DFT results

ScBa2O4 (space group I4/mmm) by vdW-DF2 => volume per atom 17.7 Å^3/atom
AlInSc2N4 (space group Cmmm) by PET-OMAD-S+D3(BJ) (machine-learned potential) => ΔEf -1.36 eV atom⁻¹
CsRb2Au3Sb2 (space group R-3m) by HSE06 (remark: doubtful) => electron effective mass m* 0.34 m_0
BiCaSe3 (space group C2/m) by PBEsol => mean electronic dielectric constant ε∞ 12.56, long-wavelength refractive index n∞ averaged over polarisation directions 3.543
ZrHf2N (space group Immm) by LDA => volume per atom 16.8 Å^3/atom
AlGaIn2O6 (space group P-6m2), +1.6% biaxial strain in the (0001) plane by r2SCAN => lowest zone-center optical phonon frequency (negative if imaginary) 92.25 cm^-1, isotropic average of the lattice thermal conductivity tensor at room temperature 18.07 W/mK, in-plane (⊥ c) lattice thermal conductivity at room temperature 18.63 W/mK, κph ∥ c at room temperature 16.97 W/mK, mean κ_lat of the monoisotopic crystal at room temperature 18.13 W/mK
zinc-blende BeSe (space group F-43m) by HISS => calculated band gap 3.88 eV [experimental value: band gap = 4.2 eV]
ordered Zr2In0.5Al0.5 (space group P-6m2) by PBEsol => incompressibility 109 GPa
Al5PAs2Sb2 (space group Imm2) by PBEsol => incompressibility 66 GPa
TiZrGe (space group P4/nmm) by r2SCAN => (ρλ)_c 37.40 10⁻¹⁶ Ω m², E − E(P-62m) 11.73 meV atom⁻¹
Zn2Pb3Se2Te3 (space group R3m) by PET-OMat-S (machine-learned potential) (remark: without LO-TO splitting) => highest-frequency Γ mode without LO–TO splitting 171 cm^-1
NbHf2ScO8 (space group I-4) by r2SCAN => volume per atom 11.0 Å^3/atom